Computed values

At the PBE level, Mg<sub>2</sub>CdZn<sub>3</sub>O<sub>6</sub> (space group Cm) (remark: doubtful: the differences between the cells may be largely numerical noise or rounding) shows an average electron effective mass of 0.20 m₀.
According to PBEsol, 15R-ZnS (-3.6% uniaxial strain along [11-20]) has an average Poisson strain of 1.058 %.
At the PBEsol level, ZrVO<sub>4</sub> (space group Pmc2<sub>1</sub>) (spins ferromagnetic) (remark: doubtful) shows a largest local magnetic moment (spin contribution) of 0.724 μB.
At the PBE level, AgCu<sub>3</sub>OS (space group R3m) shows an elastic constant C<sub>13</sub> of 59.85 GPa, an elastic constant C<sub>33</sub> of 90.14 GPa, an elastic constant C<sub>44</sub> of 10.86 GPa, a Poisson's ratio (Voigt–Reuss–Hill average) of 0.424, a v<sub>L</sub> (polycrystal) of 3.349 km s⁻¹ and an aggregate shear-wave velocity V<sub>S</sub> of 1.215 km s⁻¹.
At the PBE level, tetragonal perovskite SrHfO<sub>3</sub> shows a heat of formation of -3.40 eV/atom. When SrHfO3 (monoclinic) is measured, the formation enthalpy is -1783.6 kJ/mol (298 K).
At the RPBE level, Ir shows a mean density of states in a window of roughly ±0.2 eV centred on E<sub>F</sub> of 0.981 states/eV per atom and an avg. Fermi velocity v<sub>F</sub> of 7.485 10⁵ m/s.
At the PBE level, Y<sub>2</sub>Ni<sub>3</sub>PCl (space group R3m) (-1% uniaxial strain along [0001]) shows a cell parameter a of 5.350 Å, a unit-cell parameter c of 14.89 Å, a density ρ of 5.673 g/cm^3, an average nearest-neighbor distance of 2.390 Å, a d<sub>min</sub>(Y–first shell) of 2.713 Å and a largest Y–ligand distance in the first coordination shell of 3.188 Å.
According to HSE06+D3(BJ), Ti2Sn3O10 (space group Cmmm) (+4.5% shear strain between [001] and [010]) has a calculated minimum direct energy gap of 3.306 eV.